According to transition-state theory with Eckart tunneling on ωB97M-V//ωB97X-D3(BJ) (ωB97X-V for some structures), the gas-phase reaction MoOCl4 + cyclo[CH2SiH2CH2SiH2] → MoO(CH2SiH2CH2SiH2Cl)Cl3 (second reactant: a molecular model of a carbosilane ring of two Si; surface modeled: a low-k organosilicate) (remark: not checked against measurements) has a log10(k∞/k_coll) at 100 °C of -20.8, a log10(k∞/k_coll) at 200 °C of -17.6, a log10(k∞/k_coll) at 300 °C of -15.5 and a log10(k∞/k_coll) at 400 °C of -14.0. According to transition-state theory on optB88-vdW//r2SCAN+rVV10, the reaction [CH3O]* + Mo(PhEt)2 → [CH3O]Mo(PhEt)* + PhEt (Mo(PhEt)2 = bis(ethylbenzene)molybdenum) at a full inhibitor layer of trimethoxy(propyl)silane (bound by Si(nPr)(OMe)3 → SiC5H13O2* + CH3O*; 1.7 per nm²) on clean (100) surface of TiN (1.78 nm² supercell, gas pressure 10 Pa) (remark: not checked against measurements; no saddle was found; the products lie above the transition state; with estimated vibrations) has a log10 of the reactive uptake coefficient at 250 °C of -14.6. At the transition-state theory on rev-vdW-DF2//r2SCAN+rVV10 level, the reaction Ru(PhEt)(Et-chd) → Ru(PhEt)* + Et-chd (Ru(PhEt)(Et-chd) = (1-ethyl-1,4-cyclohexadiene)(ethylbenzene)ruthenium) at a full inhibitor layer of acetic acid (bound by AcOH + OH* → C2H3O2* + H2O; 3.4 per nm²), less one molecule per cell, on amorphous SiO2 with 4.1 OH per 100 Å² of surface (1.45 nm² supercell, gas pressure 10 Pa) (remark: not checked against measurements; from a constrained structure, not a true saddle; one patch of a glass that a learned potential made; the constraint may raise the top; the slab has a lower form; the true top may be higher; with estimated vibrations) shows a log10 of the reactive uptake coefficient at 250 °C of -25.2. At the transition-state theory with Eckart tunneling on ωB97M-V//ωB97X-D3(BJ) level, the gas-phase reaction MoOCl4 + SiH(OSiH3)3 → MoH(O)Cl3 + SiCl(OSiH3)3 (second reactant: a molecular model of a hydride; surface modeled: silica) (remark: not checked against measurements; part of the path wasn't followed, so the barrier may be higher) shows a log10(k∞/k_coll) at 100 °C of -14.7, a log10(k∞/k_coll) at 200 °C of -13.0, a log10(k∞/k_coll) at 300 °C of -11.9 and a log10(k∞/k_coll) at 400 °C of -11.1. At the transition-state theory with Eckart tunneling on ωB97M-V//ωB97X-D3(BJ) level, the bimolecular oxidative-addition reaction between RhCl(CO)2(g) and Si2H6(g) producing Rh(SiH3)2Cl(CO)2(g) (remark: this method missed its lab check on rates; in ωB97M-V at 300 °C it's limited by collisions, so only an upper bound; overstated, as the saddle lies below the reactants; may be far slower at low pressure) shows a log10(k∞/k_coll) at 100 °C of 0.0, a log10(k∞/k_coll) at 200 °C of 0.0, a log10(k∞/k_coll) at 300 °C of -0.1 and a log10(k∞/k_coll) at 400 °C of -0.3. According to transition-state theory with Eckart tunneling on ωB97M-V//ωB97X-D3(BJ), the protolysis reaction TiI4(g) + HN(CH3)2(g) → Ti(N(CH3)2)I3(g) + HI(g) (remark: this method missed its lab check on rates) has a log10(k∞/k_coll) at 100 °C of -8.0, a log10(k∞/k_coll) at 200 °C of -7.2, a log10(k∞/k_coll) at 300 °C of -6.6 and a log10(k∞/k_coll) at 400 °C of -6.2. At the transition-state theory on optB88-vdW//r2SCAN+rVV10 level, the reaction C3H9OSi* + H2O → C3H10OSi + OH* at a full inhibitor layer of (dimethylamino)trimethylsilane (bound by SiMe3(NMe2) + H* → SiC3H9* + C2H7N; 2.8 per nm²) on Cu2O(100) with 5.6 bridging OH per nm² (a model of copper's native oxide) (1.43 nm² cell, gas at 10 Pa) (remark: r2SCAN+rVV10 missed its lab check on layers' densities and losses; no saddle was found) shows a log10 of the reactive uptake coefficient at 250 °C of -7.2. According to transition-state theory on optB88-vdW//r2SCAN+rVV10, the reaction [C6H6N]* + MoCl5 → Cl* + [C6H6N]MoCl4 at a full inhibitor layer of aniline (bound by aniline → C6H6N* + ½ H2; 4.3 per nm²) on clean (110) surface of NiAl (0.92 nm² supercell, gas pressure 10 Pa) (remark: not checked against measurements; a lower path may exist; from a constrained structure, not a true saddle; the top may be a constrained point on the way into the layer; with estimated vibrations) has a log10 of the reactive uptake coefficient at 400 °C of -13.7. According to transition-state theory on rev-vdW-DF2//r2SCAN+rVV10, the reaction triazole → C2H2N3* + H* (by C-H scission; triazole = 1,2,4-triazole) on bare W(110) slab (1.13 nm² supercell, gas pressure 10 Pa) (remark: this method missed its lab check on sticking probabilities; a higher saddle may lie on the way; an upper limit; no saddle was found) has a log10 of the reactive uptake coefficient at 250 °C of 0.0. According to transition-state theory on rev-vdW-DF2//r2SCAN+rVV10, the reaction Mo(C6H6)2 → C12H11Mo* + H* (by C-H scission) at a full inhibitor layer of acetic acid (bound by AcOH → C2H3O* + O* + ½ H2; 3.9 per nm²) on bare Mo(110) slab (1.54 nm² supercell, gas pressure 10 Pa) (remark: not checked against measurements; a structure isn't fully relaxed; the top may be a constrained point on the way into the layer; with estimated vibrations) has a log10 of the reactive uptake coefficient at 250 °C of -17.7. At the transition-state theory with Eckart tunneling on ωB97M-V//ωB97X-D3(BJ) level, the protolysis reaction Rh(CH2CHCH2)3(g) + CH3CH(CH3)OH(g) → Rh(CH3CH(CH3)O)(CH2CHCH2)2(g) + CH3CHCH2(g) (remark: this method missed its lab check on rates) shows a log10(k∞/k_coll) at 100 °C of -15.0, a log10(k∞/k_coll) at 200 °C of -13.3, a log10(k∞/k_coll) at 300 °C of -12.2 and a log10(k∞/k_coll) at 400 °C of -11.4. At the transition-state theory with Eckart tunneling on ωB97M-V//ωB97X-D3(BJ) level, the gas-phase reaction Al(CH3)3 + cyclo[OSiH2OSiH2OSiH2OSiH2] → Al(OSiH2OSiH2OSiH2OSiH2CH3)(CH3)2 (second reactant: a molecular model of a siloxane ring of four Si; surface modeled: silica) (remark: not checked against measurements) shows a log10(k∞/k_coll) at 100 °C of -10.5, a log10(k∞/k_coll) at 200 °C of -9.7, a log10(k∞/k_coll) at 300 °C of -9.1 and a log10(k∞/k_coll) at 400 °C of -8.7. According to transition-state theory on optB88-vdW//r2SCAN+rVV10, the reaction N-H* + Si2Cl6 → N-Si(SiCl3)Cl2* + HCl on non-crystalline Si3N4 with 4.3 surface NH2 and 4.3 surface NH per square nanometer (1.16 nm² supercell, gas pressure 10 Pa) (remark: r2SCAN+rVV10 missed its lab check on sticking probabilities; its edge-sharing tetrahedra may be unusually reactive; one patch of a glass that a learned potential made; the slab has a lower form) has a log10 of the reactive uptake coefficient at 250 °C of -0.9. At the transition-state theory with Eckart tunneling on ωB97M-V//ωB97X-D3(BJ) level, the gas-phase reaction SiCl3(CH2CH2CH3) + Si(OCH3)(OSiH3)3 → SiCl2(OCH3)(CH2CH2CH3) + SiCl(OSiH3)3 (second reactant: a molecular model of a methoxy group; surface modeled: silica) (remark: not checked against measurements; part of the path wasn't followed, so the barrier may be higher) shows a log10(k∞/k_coll) at 100 °C of -22.1, a log10(k∞/k_coll) at 200 °C of -19.3, a log10(k∞/k_coll) at 300 °C of -17.4 and a log10(k∞/k_coll) at 400 °C of -16.1. At the transition-state theory on r2SCAN+rVV10 level, the reaction O-H* + Ru(EtCp)2 → O-Ru(EtCp)* + EtCpH (Ru(EtCp)2 = bis(ethylcyclopentadienyl)ruthenium) at a full inhibitor layer of acetylacetone (enol) (bound by Hacac + OH* → C5H7O2* + H2O; 3.1 per nm²) on amorphous Ta2O5 with 4.7 OH per 100 Å² of surface (1.27 nm² supercell, gas pressure 10 Pa) (remark: not checked against measurements; no saddle was found; one patch of a glass that a learned potential made; the products lie above the transition state; the slab has a lower form; with estimated vibrations) shows a log10 of the reactive uptake coefficient at 250 °C of -16.7. At the transition-state theory with Eckart tunneling on ωB97M-V//ωB97X-D3(BJ) level, the abstraction reaction PtCl2(CO)2 + H → PtCl(CO)2 + HCl in the gas phase (remark: not checked against measurements; in ωB97M-V at 300 °C it's limited by collisions, so only an upper bound; overstated, as the saddle lies below the reactants; strong spin-orbit coupling is left out) shows a log10(k∞/k_coll) at 100 °C of 0.0, a log10(k∞/k_coll) at 200 °C of 0.0, a log10(k∞/k_coll) at 300 °C of 0.0 and a log10(k∞/k_coll) at 400 °C of 0.0.